First-principles data

Compound  Case  Method  Remark  Result
gas-phase reaction Ru(CO)5 → Ru(CO)4 + CO  -  rev-vdW-DF2//PBE0-D3(BJ)  the same calculation in ωB97M-V missed its lab check  enthalpy of reaction at 298 K 133.8 kJ mol⁻¹
bare Ru(0001) slab  reaction Ru(tmm)(CO)3 → Ru(tmm)(CO)2* + CO* (Ru(tmm)(CO)3 = tricarbonyl(trimethylenemethane)ruthenium) at a full inhibitor layer of isopropanol (bound by iPrOH → C3H7O* + ½ H2; 3.8 per nm²), less one molecule per cell,, surface cell area 1.57 nm²  r2SCAN+rVV10  an unconfirmed saddle; the inhibitors move aside, over an unknown barrier  shorter active Ru-C distance in the transition state 2.41 Å; longer of the two reacting Ru-C distances at the TS 3.41 Å; reacting Ru–Ru distance in the transition state 2.79 Å